Q: What does DFT-r2SCAN give for gold dissolved at low concentration in N3 Nb2 (Pnma, #62)?
A: The enthalpy of dissolution per Au atom is 4.73 eV, the solution energy of Au at the solubility limit is 4.73 eV and the change in supercell volume due to one Au atom is 15.4 Å^3.

Q: What does DFT-r2SCAN give for the (100) surface of half-Heusler TmNiSb (NSP calculation)?
A: The workfunction is 3.4 eV.

Q: What does DFT-HSE06 give for BaTiN2 (P4/nmm)?
A: The calculated minimum direct energy gap is 1.99 eV.

Q: What does DFT-r2SCAN give for Be1 Nd2 O5 Sr1 (Pna21, #33)?
A: The density ρ is 6.77 g/cm3 and the decomposition energy (negative if stable) is -33 meV per atom.

Task: estimate the DFT-r2SCAN result for Ge4 Na1 Ni6 (P-6m2, #187) (remark: −2.26 eV on another face).
Answer: r2SCAN-calculated adsorption energy E_ads for CO -1.94 eV

Q: What does DFT-r2SCAN give for the (101) surface of Be8Cd8Sn16SbP31 (P1)?
A: The surface formation energy is 0.8 J/m2.

Q: What does the study of doping limits (r2SCAN, against HSE06's band edges) give for Cd1 Na2 S4 Sn1 (I-4, #82)?
A: The n-type Fermi-level pinning position below the conduction band edge is 0.379 eV.

Q: What does the study of adsorption in HSE06 (starting from r2SCAN's structures) give for the (102) surface of As1 P1 Si1 Zn1 (I212121, #24)?
A: The O adsorption energy (HSE06) is 0.20 eV, the S adsorption energy (HSE06) is -0.33 eV and the HSE06 adsorption energy of O relative to that of S is 0.53 eV.

Task: estimate the r2SCAN+D4 result for O9 Sb2 Si3 (P63/m, #176).
Answer: exfoliation energy normalised by in-plane area 43.09 meV Å⁻²

Q: What does DFT-r2SCAN give for As3 Sn1 (R-3m, #166)?
A: The density ρ is 5.84 g/cm3, the decomposition energy (negative if stable) is 0 meV per atom, the E_coh is 3.01 eV/atom and the density of states at the Fermi energy is 0.22 per eV per atom.

Q: What does DFT-HSE06 give for N7 Si4 Sr1 Y1 (P63mc, #186)?
A: The smallest HSE06 direct gap between the first and second conduction bands near the band edge (up to 5 eV) is 0.10 eV.

Q: What does the study of doping limits (r2SCAN+rVV10, against HSE06's band edges) give for antimony oxysulfide (P-1, #2)?
A: The p-type doping limit relative to the valence band maximum is 0.71 eV.

Task: estimate the r2SCAN+rVV10 result for Ag1 As1 Cu2 Te4 (I-4, #82).
Answer: density ρ 6.16 g/cm3, decomposition energy (negative if stable) 51 meV per atom, E_coh 3.07 eV/atom and density of states at the Fermi energy 0.35 per eV per atom

Task: estimate the DFT-r2SCAN result for Al1 C2 Sn1 Zr4 (P-6m2, #187).
Answer: V/N 18 Å3/atom

Q: What does DFT-r2SCAN give for ZnTaO3 (P-1)?
A: The V/N is 14 Å3/atom.

Task: estimate the DFT-r2SCAN result for Pt6 Ta1 Zn1 (P4/mmm, #123).
Answer: average surface energy γ_avg of the Wulff particle 2.10 J/m2, Wulff area fraction of the main facet family 46 %, particle flatness (Wulff model) 1, elongation of the equilibrium crystal habit 1.05 and formation energy of a 5-nanometer particle -0.397 eV/atom